First-principles data

DFT (r2SCAN) run on CuYCaSe₃ in Cmcm, (011)-oriented surface, Cu-terminated, with Se beneath finished: outward shift δz of outer Cu atoms with respect to mid-slab = -0.32 angstrom
r2SCAN+U run on MnBaB₂O₅ in P2₁/c, (100)-oriented surface, O-terminated, with Ba beneath finished: outward shift δz of outer O atoms with respect to mid-slab = -0.27 angstrom
DFT (r2SCAN) run on Nb₅Se₄ in I4/m, (310)-oriented surface, Se-terminated, with Nb, Se and Nb beneath finished: outward shift δz of outer Se atoms with respect to mid-slab = 0.41 angstrom
DFT (r2SCAN) run on C15 Ni₂Ca, (110)-oriented surface, terminated by half a plane of Ni, with CaNi beneath finished: outward shift δz of outer Ni atoms with respect to mid-slab = -0.29 angstrom
DFT (r2SCAN) run on ZrCu₂Sr₂S₅ in C2/m, (010)-oriented surface, ZrCu2Sr2S5-terminated, with ZrCu2Sr2S5 beneath finished: outward shift δz of outer Sr atoms with respect to mid-slab = -0.13 angstrom, outward shift δz of outer Cu atoms with respect to mid-slab = -0.42 angstrom, outward shift δz of outer Zr atoms with respect to mid-slab = -0.54 angstrom
DFT (r2SCAN) run on Pd3Ag2S in P4132, (100) surface, ending in PdAg over PdS finished: outward shift δz of outer Ag atoms with respect to mid-slab = -0.32 angstrom, outward shift δz of outer Pd atoms with respect to mid-slab = -0.39 angstrom
DFT (r2SCAN) run on corundum-type Nb₂Mg₄O₉, (10-11)-oriented surface, terminated by O (out of 3 O), with Mg (out of Mg₂Nb), O (out of 3 O), 2 O (out of 3 O), MgNb (out of Mg₂Nb), 2 O (out of 3 O) and Mg₂Nb beneath finished: outward shift δz of outer O atoms with respect to mid-slab = -0.10 angstrom
DFT (r2SCAN) run on Pd₂Ca₂Si in Fdd2, (100)-oriented surface, terminated by half a plane of Si, with Ca beneath finished: outward shift δz of outer Si atoms with respect to mid-slab = -0.42 angstrom
DFT (r2SCAN) run on MnTi₂Hf in Immm, (011)-oriented surface, terminated by half a plane of Hf, with Ti beneath finished: outward shift δz of outer Hf atoms with respect to mid-slab = -0.24 angstrom
r2SCAN+U run on WAlO₄ in Cmmm, (010)-oriented surface, O-terminated, with AlWO₂ beneath finished: outward shift δz of outer O atoms with respect to mid-slab = -0.05 angstrom
r2SCAN+rVV10 run on Sn₂Te₃ in Pnma, (102)-oriented surface, Sn-terminated, with Te beneath finished: outward shift δz of outer Sn atoms with respect to mid-slab = -0.40 angstrom
DFT (r2SCAN) run on Li2SrGeS4 in I-42m, (110) surface, ending in half a plane of Li over S finished: outward shift δz of outer Li atoms with respect to mid-slab = -0.64 angstrom
DFT (r2SCAN) run on Ga₃Y₅ in P4/ncc, (100)-oriented surface, Y-terminated, with Y and Ga beneath finished: outward shift δz of outer Y atoms with respect to mid-slab = -0.33 angstrom
r2SCAN+rVV10 run on PtOF₂ in Pca2₁, (010)-oriented surface, F-terminated, with F and Pt beneath finished: outward shift δz of outer F atoms with respect to mid-slab = 0.00 angstrom
DFT (r2SCAN) run on In₂Ti₆O in C2/m, (100)-oriented surface, TiIn-terminated, with 2 Ti beneath finished: outward shift δz of outer Ti atoms with respect to mid-slab = -0.09 angstrom, outward shift δz of outer In atoms with respect to mid-slab = 0.02 angstrom
DFT (r2SCAN) run on Ti₆N in P-31m, (0001)-oriented surface, terminated by 3 Ti, with N beneath finished: outward shift δz of outer Ti atoms with respect to mid-slab = -0.05 angstrom